Formula & System & Method & Remark & Result \\
\hline
β-Si$_3$N$_4$(0001) with mixed NH$_2$ (6.0 per nm²) and NH (6.0 per nm²) termination & reaction N-H* + Ta(NtBu)(NEt2)3 → N-Ta(NtBu)(NEt2)2* + HNEt2 (first ligand exchange), lateral cell area of 1.50 nm² & rev-vdW-DF2//r2SCAN+rVV10 & not checked against measurements; includes a rearrangement after desorption & product desorption energy -0.60 eV \\
elementary step SiClF$_3$* + * → SiClF$_2$* + F* on tetragonal MoSi$_2$(112) with Si termination & - & optB88-vdW//rev-vdW-DF2 & not checked against measurements & reaction energy at infinite separation of the adsorbed species -1.03 eV \\